DFT results

| Crystal | System | Method | Remark | Quadrupole coupling eQVzz/h of ¹⁷O [MHz] | Net spin on the atom (in its Voronoi cell) [electrons] |
|---|---|---|---|---|---|
| alpha-quartz silica | C dopant on a Si site (CSi), charge -1, spin 1/2, about C1 symmetry, nucleus: O with 1 C at 1.33 Å and 1 Si at 1.60 Å, 1.33 Å from the atom with the most spin | r2SCAN on HSE06 geometries | this charge is never the stable one | -10.1 | 0.076 |